Simulation summary

The band of the C-C stretch of CH bonded to two C and Zr (mixed with the bend of CH bonded to two C and Zr; the higher in wavenumber of 2 such; 2 modes per cell) at the reacting site after the step O-SiMe3* + ZrCp(NMe2)3 → O-Zr(C5H5)(NMe2)2* + SiMe3(NMe2) (earlier: SiMe3(NMe2) binds at O-H and loses NMe2 as HNMe2) on Q³ α-cristobalite SiO2(101) surface (4.9 SiOH nm⁻²) (1.6 nm² cell) was studied in rev-vdW-DF2 (remark: such values missed their lab check in r2SCAN+rVV10; the product may have lower forms), where its harmonic wavenumber (intensity-weighted mean) equals 1363 cm-1.
Within r²SCAN-D4/SMD//B3LYP-D4 with 12 explicit outer waters, the aqueous equilibrium [Cd(C6H6O7)(H2O)3] + 2 H2O ⇌ [Cd(C6H5O7)(H2O)5]⁻ + H⁺ (ligand, in any protonation state: citrate) (remark: the same calculation in ωB97M-V/SMD missed its lab check; the method's mean absolute error on like measurements is 2.6 log units) is found to have a pKa at 25 °C of 1.3.
the elementary step SiH2I2* → SiHI2* + H* on the Si termination of Mo3Si(110) at 17.0 nm⁻² O precoverage (1.35 nm² cell) was studied in RPBE//rev-vdW-DF2 (remark: the surface itself rearranges; the layer rearranges into a lower form than its reference; it may split as it lands; the layer has a lower arrangement that the search missed; the barrier may be too high, as the path starts above the reactants' lowest state; the saddle has no imaginary mode on a rigid slab; counts from the reactant's rearranged layer; the top may be too high, as its layer is in a higher form than the reactant's; the search may have missed a lower arrangement of the layer; may include a further rebuilding of the surface; the saddle is mainly another motion than the bond's breaking), where its activation barrier from the adsorbed reactant equals 1.70 eV.
K migration by the vacancy mechanism in W2C (P-31m) (on W's site, paired with a vacancy of W) was studied in DFT (r2SCAN), where its Bader charge of K (in the lowest state) equals 0.60 e, its magnetic moment of K (in the lowest state) equals 0 μB, its relaxation volume (in the lowest state) equals 1.0 Å³, its shortest K-C distance (in the lowest state) equals 2.59 Å and its shortest K-W distance (in the lowest state) equals 2.74 Å.